Computed values

Task: estimate the r²SCAN+rVV10 result for Yb3Si5(10-10)/hexagonal CdS(10-10) (remark: this method failed a lab check: work of separation).
Answer: work of separation 1.32 J/m²